Calculated properties

Formula, System, Theory, Remark, "Overall permeation barrier along the optimal minimum-energy path (MEP) through the glass, referenced to the isolated gas species [eV]", "Percolation barrier for diffusion through the glass, measured from the deepest site [eV]", Zero-point energy (ZPE) correction to the energy barrier for permeation [eV]
amorphous La2Si2O7 network, "one N2 molecule, at one cell's bottleneck, centred 1.68 Å from the nearest atom of the undisturbed glass, closest contact N to O 2.44 Å", r2SCAN+rVV10, "not checked against measurements; a learned potential made the glass; bonds of the glass change; what the saddle joins is unconfirmed; the barrier is only a lower bound for its path; one of the path's saddles is unconfirmed, so the barrier may be too low", 2.19, 1.84, 0.06